crystal; case; method; bond length Mg-N (at the defect, 64-site cell, one k-point) [Å]
zinc-blende InP; nitrogen–magnesium complex (N_P–Mg_In), charge -1, C3v symmetry; PBEsol at r2SCAN's lattice; 2.135